Calculated properties

OBO* dissociation to BO* + O* at the (101̄5) surface of ruthenium was studied in rev-vdW-DF2 (remark: not checked against measurements), where its ΔrE for separately adsorbed species equals -0.23 eV.
the reaction MoOF3* → MoF3* + O* on Mo(111) was studied in RPBE//rev-vdW-DF2 (remark: this method puts whole depositions too far uphill), where its ΔrE for separately adsorbed species equals -0.46 eV.
The reaction Si-H* + AsH3 → Si-AsH2* + H2 on hydrogen-terminated silicon (110) surface with one H atom on each topmost Si (in-plane cell area 1.25 nm²) was studied in ωB97M-V//r2SCAN+rVV10 with a CCSD(T) cluster correction (remark: not checked against measurements), where its reaction energy to the adsorbed products, relative to the separated reactants equals -0.41 eV, its reaction energy to the fully separated products, referenced to the separated reactants equals -0.35 eV and its gaseous product desorption energy equals 0.05 eV.
the reaction H2* → 2 H* on Ir(111) was studied in RPBE//rev-vdW-DF2 (remark: not checked against measurements), where its ΔrE for separately adsorbed species equals -0.77 eV.